Calculated properties

When tetragonal intermetallic Mn$_{4}$Co$_{3}$Pt (#123) (cell parameters taken from Mn$_{4}$Co$_{3}$Ni) is calculated with r²SCAN, the computed band gap is 0.00 eV. When monoclinic ordered AgInS$_{0.5}$Te$_{1.5}$ (#5) (external pressure of 3 GPa) is calculated with TASK, the computed band gap is 1.31 eV. We ran HSE06 on Y2W (I4/mmm) and found that its computed band gap is 0.00 eV. When tetragonal strontium scandium hafnium oxide SrSc$_{2}$HfO$_{6}$ (#123) is calculated with evGW0@r2SCAN, the computed band gap is 2.82 eV. We ran r2SCAN+D3(BJ) on C6H14O5 (C2) (at 6 GPa) and found that its computed band gap is 6.68 eV. We ran PBEsol on trigonal lead yttrium molybdenum oxide Pb$_{3}$Y$_{2}$MoO$_{9}$ (#164) and found that its computed band gap is 1.89 eV. We ran GW (G0W0@r2SCAN) on Hf4Se2TeS5 (Cm) and found that its computed band gap is 1.35 eV. When SrNiPdInSi (Pma2) is calculated with PBEsol, the computed band gap is 0.00 eV.